DFT results

the first transition state in the aqueous cleavage of the In-O bond of In(OH)2(H2O)-OSn(OH)3 (a cluster model of an oxide of In, Ga, Zn or Sn, such as IGZO or ITO) by HF2⁻, 3 further explicit waters, etchant at 1 mol/L, a path on which the metal first binds the new group; at this point: In-F forms
functional: ωB97M-V/SMD//B3LYP-D4
bond order (Wiberg) of the In–O linkage to the departing fragment: 0.35
intrinsic atomic orbital partial charge on the central indium atom: 1.61 e
charge of the departing O atom in the intrinsic atomic orbital basis: -0.88 e
Wiberg bond index (WBI) for the incipient In–F bond: 0.11

second transition state in the aqueous cleavage of the In-O bond of In(OH)2(H2O)-OGa(OH)2(H2O) (a cluster model of an oxide of In, Ga, Zn or Sn, such as IGZO or ITO) by HF with H3O⁺, 3 further explicit waters, etchant at 1 mol/L, its parts already together, a path on which the metal first binds the new group; at this point: In-O breaks
functional: ωB97M-V/SMD//B3LYP-D4
bond order (Wiberg) of the In–O linkage to the departing fragment: 0.08
intrinsic atomic orbital partial charge on the central indium atom: 1.70 e
charge of the departing O atom in the intrinsic atomic orbital basis: -0.88 e

solute In(OH)2(H2O)-OSi(OH)3 in liquid H2O, starting structure, before any attack on the bond at the dash
functional: ωB97M-V/SMD//B3LYP-D4
bond order (Wiberg) of the In–O linkage to the departing fragment: 0.50
intrinsic atomic orbital partial charge on the central indium atom: 1.67 e
charge of the departing O atom in the intrinsic atomic orbital basis: -1.08 e
HOMO eigenvalue: -10.800 eV
lowest unoccupied molecular orbital (LUMO) energy (state may be diffuse): 0.051 eV

2nd TS of In-O scission in In2O3 wet etching (etchant H2SO4, water solvent, cluster model In(OH)2(H2O)-OIn(OH)2(H2O)), 3 further explicit waters, etchant at 1 mol/L, its parts already together, a path on which the metal first binds the new group; at this point: 2 H transfers
functional: ωB97M-V/SMD//B3LYP-D4
bond order (Wiberg) of the In–O linkage to the departing fragment: 0.24
intrinsic atomic orbital partial charge on the central indium atom: 1.56 e
charge of the departing O atom in the intrinsic atomic orbital basis: -0.79 e

the second transition state in the aqueous cleavage of the In-O bond of In(OH)2(H2O)-OSn(OH)3 (a cluster model of an oxide of In, Ga, Zn or Sn, such as IGZO or ITO) by HF, 3 further explicit waters, etchant at 1 mol/L, a path on which the metal first binds the new group; at this point: In-O breaks
functional: ωB97M-V/SMD//B3LYP-D4
bond order (Wiberg) of the In–O linkage to the departing fragment: 0.08
intrinsic atomic orbital partial charge on the central indium atom: 1.64 e
charge of the departing O atom in the intrinsic atomic orbital basis: -0.89 e

the first intermediate in the aqueous cleavage of the In-O bond of In(OH)2(H2O)-OZn(OH)(H2O)2 (a cluster model of an oxide of In, Ga, Zn or Sn, such as IGZO or ITO) by HF, 3 further explicit waters, etchant at 1 mol/L, a path on which the metal first binds the new group; at this point: with the bond whole and a new group other than water on the metal
functional: ωB97M-V/SMD//B3LYP-D4
bond order (Wiberg) of the In–O linkage to the departing fragment: 0.38
intrinsic atomic orbital partial charge on the central indium atom: 1.60 e
charge of the departing O atom in the intrinsic atomic orbital basis: -0.98 e
WBI of the newly formed In–F bond: 0.44

In2O3 model cluster InF2(H2O)-OIn(OH)2(H2O) at the first transition state of its indium–oxygen bond cleavage by HCl in aqueous medium, 3 further explicit waters, etchant at 1 mol/L, its parts already together, a path on which the metal first binds the new group; at this point: In-Cl forms
functional: ωB97M-V/SMD//B3LYP-D4
bond order (Wiberg) of the In–O linkage to the departing fragment: 0.42
intrinsic atomic orbital partial charge on the central indium atom: 1.63 e
charge of the departing O atom in the intrinsic atomic orbital basis: -0.90 e
Wiberg bond index (WBI) for the incipient In–Cl bond: 0.18

second transition state for cleavage of the In–O bond in the In2O3 cluster model In(OH)F(H2O)-OIn(OH)2(H2O) by HF2⁻ in water, 3 further explicit waters, etchant at 1 mol/L, a path on which the metal first binds the new group; at this point: In-O breaks
functional: ωB97M-V/SMD//B3LYP-D4
bond order (Wiberg) of the In–O linkage to the departing fragment: 0.08
intrinsic atomic orbital partial charge on the central indium atom: 1.63 e
charge of the departing O atom in the intrinsic atomic orbital basis: -0.93 e

the second intermediate in the aqueous cleavage of the In-O bond of In(OH)2(H2O)-OIn(OH)2(H2O) (a cluster model of In2O3) by H2SO4, 3 further explicit waters, etchant at 1 mol/L, its parts already together, a path on which the metal first binds the new group; at this point: with the bond whole and a new group other than water on the metal
functional: ωB97M-V/SMD//B3LYP-D4
bond order (Wiberg) of the In–O linkage to the departing fragment: 0.19
intrinsic atomic orbital partial charge on the central indium atom: 1.56 e
charge of the departing O atom in the intrinsic atomic orbital basis: -0.72 e

the intermediate in the aqueous cleavage of the In-O bond of InF2(H2O)-OIn(OH)2(H2O) (a cluster model of In2O3) by HF, 3 further explicit waters, etchant at 1 mol/L, a path on which the metal first binds the new group; at this point: with the bond whole and a new group other than water on the metal
functional: ωB97M-V/SMD//B3LYP-D4
bond order (Wiberg) of the In–O linkage to the departing fragment: 0.37
intrinsic atomic orbital partial charge on the central indium atom: 1.65 e
charge of the departing O atom in the intrinsic atomic orbital basis: -0.90 e

second transition state in the aqueous cleavage of the In-O bond of [In(OH)3-OSi(OH)3]⁻ (a cluster model of a silicate of In) by HF with H3O⁺, 3 further explicit waters, etchant at 1 mol/L, its parts already together, a path on which the metal first binds the new group; at this point: 2 H transfers
functional: ωB97M-V/SMD//B3LYP-D4
bond order (Wiberg) of the In–O linkage to the departing fragment: 0.30
intrinsic atomic orbital partial charge on the central indium atom: 1.59 e
charge of the departing O atom in the intrinsic atomic orbital basis: -0.98 e

the second transition state in the aqueous cleavage of the In-O bond of In(OH)2(H2O)-OIn(OH)2(H2O) (a cluster model of In2O3) by oxalic acid, 3 further explicit waters, etchant at 1 mol/L, a path on which the metal first binds the new group; at this point: In-O forms
functional: ωB97M-V/SMD//B3LYP-D4
bond order (Wiberg) of the In–O linkage to the departing fragment: 0.36
intrinsic atomic orbital partial charge on the central indium atom: 1.59 e
charge of the departing O atom in the intrinsic atomic orbital basis: -0.89 e
Wiberg bond index (WBI) for the incipient In–O bond: 0.05

intermediate for In-O bond breaking in aqueous NH3 etching of In2O3 (cluster model In(OH)2(H2O)-OIn(OH)2(H2O)), 3 further explicit waters, etchant at 1 mol/L, a path on which the metal first binds the new group; at this point: with the bond whole and a new group other than water on the metal
functional: ωB97M-V/SMD//B3LYP-D4
bond order (Wiberg) of the In–O linkage to the departing fragment: 0.35
intrinsic atomic orbital partial charge on the central indium atom: 1.56 e
charge of the departing O atom in the intrinsic atomic orbital basis: -0.91 e
WBI of the newly formed In–N bond: 0.33

second intermediate in the aqueous cleavage of the In-O bond of In(OH)F(H2O)-OIn(OH)2(H2O) (a cluster model of In2O3) by H2O2 (keeping its O-O bond), 3 further explicit waters, etchant at 1 mol/L, a path on which the metal first binds the new group; at this point: with the bond whole and a new group other than water on the metal
functional: ωB97M-V/SMD//B3LYP-D4
bond order (Wiberg) of the In–O linkage to the departing fragment: 0.40
intrinsic atomic orbital partial charge on the central indium atom: 1.59 e
charge of the departing O atom in the intrinsic atomic orbital basis: -0.90 e

the third transition state in the aqueous cleavage of the In-O bond of In(OH)F(H2O)-OIn(OH)2(H2O) (a cluster model of In2O3) by H2O2 (keeping its O-O bond), 3 further explicit waters, etchant at 1 mol/L, a path on which the metal first binds the new group; at this point: In-O breaks and H transfer
functional: ωB97M-V/SMD//B3LYP-D4
bond order (Wiberg) of the In–O linkage to the departing fragment: 0.08
intrinsic atomic orbital partial charge on the central indium atom: 1.61 e
charge of the departing O atom in the intrinsic atomic orbital basis: -0.92 e

intermediate species in In–O bond rupture through attack of HF2⁻ on In(OH)F(H2O)-OIn(OH)2(H2O) (a molecular model of In2O3) in aqueous medium, 3 further explicit waters, etchant at 1 mol/L, a path on which the metal first binds the new group; at this point: with the bond whole and a new group other than water on the metal
functional: ωB97M-V/SMD//B3LYP-D4
bond order (Wiberg) of the In–O linkage to the departing fragment: 0.34
intrinsic atomic orbital partial charge on the central indium atom: 1.59 e
charge of the departing O atom in the intrinsic atomic orbital basis: -0.91 e

second transition state of F⁻ attack on the In2O3 model cluster In(OH)2(H2O)-OIn(OH)2(H2O) in aqueous solution (In–O cleavage pathway), 3 further explicit waters, etchant at 1 mol/L, a path on which the metal first binds the new group; at this point: In-O breaks
functional: ωB97M-V/SMD//B3LYP-D4
bond order (Wiberg) of the In–O linkage to the departing fragment: 0.09
intrinsic atomic orbital partial charge on the central indium atom: 1.60 e
charge of the departing O atom in the intrinsic atomic orbital basis: -0.92 e

the transition state in the aqueous cleavage of the In-O bond of In(OH)2(H2O)-OSi(OH)3 (a cluster model of a silicate of In) by OH⁻, 3 further explicit waters, etchant at 1 mol/L, hydrolysis; at this point: In-O breaks
functional: ωB97M-V/SMD//B3LYP-D4
bond order (Wiberg) of the In–O linkage to the departing fragment: 0.08
intrinsic atomic orbital partial charge on the central indium atom: 1.58 e
charge of the departing O atom in the intrinsic atomic orbital basis: -0.91 e

third intermediate in the aqueous cleavage of the In-O bond of In(OH)2(H2O)-OIn(OH)2(H2O) (a cluster model of In2O3) by H3PO4, 3 further explicit waters, etchant at 1 mol/L, a path on which the metal first binds the new group; at this point: with the bond whole and a new group other than water on the metal
functional: ωB97M-V/SMD//B3LYP-D4
bond order (Wiberg) of the In–O linkage to the departing fragment: 0.34
intrinsic atomic orbital partial charge on the central indium atom: 1.55 e
charge of the departing O atom in the intrinsic atomic orbital basis: -0.89 e

intermediate for In-O bond breaking in aqueous HF etching of In2O3 (cluster model In(OH)F(H2O)-OIn(OH)2(H2O)), 3 further explicit waters, etchant at 1 mol/L, a path on which the metal first binds the new group; at this point: with the bond whole and a new group other than water on the metal
functional: ωB97M-V/SMD//B3LYP-D4
bond order (Wiberg) of the In–O linkage to the departing fragment: 0.35
intrinsic atomic orbital partial charge on the central indium atom: 1.62 e
charge of the departing O atom in the intrinsic atomic orbital basis: -0.91 e

transition state in the aqueous cleavage of the In-O bond of In(OH)F(H2O)-OIn(OH)2(H2O) (a cluster model of In2O3) by acid hydrolysis with H3O⁺, 3 further explicit waters, etchant at 1 mol/L, hydrolysis; at this point: In-O breaks
functional: ωB97M-V/SMD//B3LYP-D4
bond order (Wiberg) of the In–O linkage to the departing fragment: 0.07
intrinsic atomic orbital partial charge on the central indium atom: 1.70 e
charge of the departing O atom in the intrinsic atomic orbital basis: -0.91 e

first transition state in the aqueous cleavage of the In-O bond of In(OH)2(H2O)-OZn(OH)(H2O)2 (a cluster model of an oxide of In, Ga, Zn or Sn, such as IGZO or ITO) by HCl, 3 further explicit waters, etchant at 1 mol/L, its parts already together, a path on which the metal first binds the new group; at this point: In-Cl forms
functional: ωB97M-V/SMD//B3LYP-D4
bond order (Wiberg) of the In–O linkage to the departing fragment: 0.43
intrinsic atomic orbital partial charge on the central indium atom: 1.55 e
charge of the departing O atom in the intrinsic atomic orbital basis: -1.03 e
Wiberg bond index (WBI) for the incipient In–Cl bond: 0.15

first intermediate in the aqueous cleavage of the In-O bond of [In(OH)3-OSi(OH)3]⁻ (a cluster model of a silicate of In) by HF with H3O⁺, 3 further explicit waters, etchant at 1 mol/L, its parts already together, a path on which the metal first binds the new group; at this point: with the bond whole and a new group other than water on the metal
functional: ωB97M-V/SMD//B3LYP-D4
bond order (Wiberg) of the In–O linkage to the departing fragment: 0.41
intrinsic atomic orbital partial charge on the central indium atom: 1.60 e
charge of the departing O atom in the intrinsic atomic orbital basis: -1.06 e
WBI of the newly formed In–F bond: 0.44

second reaction intermediate of In-O bond breaking in the wet etching of In2O3 by aqueous H2PO4⁻ (cluster model In(OH)2(H2O)-OIn(OH)2(H2O)), 3 further explicit waters, etchant at 1 mol/L, a path on which the metal first binds the new group; at this point: with the bond whole and a new group other than water on the metal
functional: ωB97M-V/SMD//B3LYP-D4
bond order (Wiberg) of the In–O linkage to the departing fragment: 0.35
intrinsic atomic orbital partial charge on the central indium atom: 1.55 e
charge of the departing O atom in the intrinsic atomic orbital basis: -0.90 e

the intermediate in the aqueous cleavage of the In-O bond of In(OH)F(H2O)-OIn(OH)2(H2O) (a cluster model of In2O3) by HCl, 3 further explicit waters, etchant at 1 mol/L, its parts already together, a path on which the metal first binds the new group; at this point: with the bond whole and a new group other than water on the metal
functional: ωB97M-V/SMD//B3LYP-D4
bond order (Wiberg) of the In–O linkage to the departing fragment: 0.35
intrinsic atomic orbital partial charge on the central indium atom: 1.49 e
charge of the departing O atom in the intrinsic atomic orbital basis: -0.91 e
WBI of the newly formed In–Cl bond: 0.65